DFT results

* VCaNaO$_4$ in Cmcm: PBE+U largest spin moment on one atom 0.000 μB
* rh-indium oxide: DFT-PBE (remark: doubtful: it includes the strain energy of another functional's geometry) energy of formation -1.55 eV per atom [measured: formation enthalpy -925.92 kJ/mol (α, 298 K)]